First-principles data

According to DFT (PBEsol), CdCuAs (I41md) has a near-Fermi-level density of states (DOS, window half-width ≈ 0.2 eV) of 0.346 states/eV per atom. According to BLYP, Cu3Cr (Pm-3m, cubic) (with the lattice vectors of CrIr3) has a near-Fermi-level density of states (DOS, window half-width ≈ 0.2 eV) of 0.467 states/eV per atom, an average band velocity magnitude at EF of 5.271 10⁵ m/s, a DOS spin polarization near EF of -12.45 % and a largest local magnetic moment (spin contribution) of 3.663 Bohr magnetons. At the WC level, Zn2CdPbSe4 (P3m1, trigonal) (remark: doubtful: it includes the strain energy of another functional's geometry) shows a formation enthalpy of -0.48 eV atom⁻¹. According to PET-OMAD-S (machine-learned potential), InLa2Si2 (C2/m, monoclinic) has a B0 of 61 GPa. At the DFT (r2SCAN) level, NiGe4 (P3121, trigonal) shows an atomic volume of 16.7 Å³/atom. At the DFT (PBEsol) level, Au2InSb (P4/mmm, tetragonal) (under uniaxial strain of +0.5% in the [100] direction) shows a near-Fermi-level density of states (DOS, window half-width ≈ 0.2 eV) of 0.395 states/eV per atom and an average band velocity magnitude at EF of 10.63 10⁵ m/s. According to TM, Sc3P2Bi (P63/mmc, hexagonal) (under uniaxial strain of -3% in the [0001] direction) has a calculated energy gap of 0.00 eV. According to DFT (r2SCAN), BaAuGa2 (Cmcm) (on the lattice of BaCuGa2) has a near-Fermi-level density of states (DOS, window half-width ≈ 0.2 eV) of 0.383 states/eV per atom, a G_VRH of 25.86 GPa, a Hill-averaged Young's modulus of 69.62 GPa, a νH of 0.346, a longitudinal sound velocity vl (polycrystalline) of 3.572 km s⁻¹ and a shear sound speed (polycrystalline) of 1.732 km s⁻¹. At the DFT (PBEsol) level, Al2Cd2O5 (R3m, rhombohedral) shows an average electron effective mass of 0.21 m0. At the DFT (PBEsol) level, scheelite SrWO4 (I41/a) (+3% uniaxial strain along [110]) shows a strain-induced change in total energy of 3.316 meV per atom and a uniaxial stress (tension positive) of 2.465 GPa. At the DFT (PBEsol) level, MoMnGe (P-62m) shows a density ρ of 9.170 g/cm^3, an average distance from each atom to its closest neighbor of 2.454 Å, a lattice constant a of 6.480 Å, a lattice parameter c of 3.339 Å and an average distance from the Mo site to its 11 nearest neighbors of 2.710 Å. According to PET-OMat-S (machine-learned potential), Cr5Nb3 (Cmmm, orthorhombic) has a formation enthalpy of 0.11 eV atom⁻¹. At the PBE0@PBE level, Ba2NaO6Br (Fm-3m, cubic) shows a calculated minimum direct band gap of 3.423 eV. According to HISS, USr2P2O10 (C2/m, monoclinic) has an atomic volume of 14.1 Å³/atom. At the MACE-MPA-0 (machine-learned potential) level, Sn2In4FeSc2 (I4/mmm, tetragonal) shows a lowest optical phonon frequency at Γ (imaginary shown as negative) of 31.36 cm-1. At the SevenNet-l3i5 (machine-learned potential) level, NbAlCa2O6 (Fm-3m, cubic) (with the lattice vectors of Sr2AlNbO6) shows a longitudinal sound velocity vl (polycrystalline) of 7.986 km s⁻¹, a shear sound speed (polycrystalline) of 4.527 km s⁻¹ and a Debye temperature ΘD from the average sound velocity of 650.4 K. At the rVV10 level, Si2H2Cl4 (P21/c, monoclinic) (with the lattice vectors of Ge2H2Cl4) shows a calculated minimum direct band gap of 4.330 eV. At the HISS level, Zr2NiGeSi (C2/m) (-2.4% biaxial strain in the (001) plane) shows a calculated energy gap of 0.00 eV. At the SevenNet-l3i5 (machine-learned potential) level, CuPdAsO (P4/nmm, tetragonal) (ε_biax = -0.75% in the (001) plane) shows an atomic volume of 17.0 Å³/atom. According to HISS, VB4 (Immm, orthorhombic) has a B0 of 286 GPa. According to hybrid DFT (HSE06), MnRhCoAl (F-43m) has a calculated energy gap of 0.00 eV. At the vdW-DF-cx level, ZnRh2Hf2 (Immm, orthorhombic) (with the lattice vectors of Hf2Co2Zn) shows a near-Fermi-level density of states (DOS, window half-width ≈ 0.2 eV) of 0.734 states/eV per atom. At the r2SCAN+D3(BJ)+SOC level, NbTi5C3 (P31m, trigonal) shows a formation enthalpy of -0.73 eV atom⁻¹. At the mTASK level, Al7Sb5As2 (R3m, rhombohedral) shows an average electron effective mass of 0.26 m0. According to PBEsol+SOC, Al4Hf2Y (I4/mmm, tetragonal) has a near-Fermi-level density of states (DOS, window half-width ≈ 0.2 eV) of 0.819 states/eV per atom. According to PET-OMAD-S (machine-learned potential), PbIn2C (P63/mmc, hexagonal) has a formation enthalpy of 0.68 eV atom⁻¹. According to hybrid DFT (HSE06), LiKSeO4 (Imm2, orthorhombic) (ordered, space group Imm2) (remark: doubtful: a missing or small moment may come from starting with too little spin, or none) has a near-Fermi-level density of states (DOS, window half-width ≈ 0.4 eV) of 0.249 states/eV per atom. At the RS-DDH level, Ge2H4O2SSe (Pc, monoclinic) (under an applied pressure of 1 GPa) shows a calculated minimum direct band gap of 4.442 eV. According to DFT-LDA, Pb3Sn3S2Te4 (Pm, monoclinic) (remark: doubtful: it includes the strain energy of another functional's geometry) has a formation enthalpy of -0.43 eV atom⁻¹. At the hybrid DFT (HSE06) level, ordered In0.2Al0.8Sb (Imm2, orthorhombic) shows a calculated minimum direct band gap of 1.712 eV. According to DFT (PBEsol), InAuSe2 (R-3m, rhombohedral) has an atomic volume of 21.6 Å³/atom. At the SevenNet-l3i5 (machine-learned potential) level, NiCo2CrN (P4/mmm, tetragonal) shows a lowest optical phonon frequency at Γ (imaginary shown as negative) of 44.84 cm-1.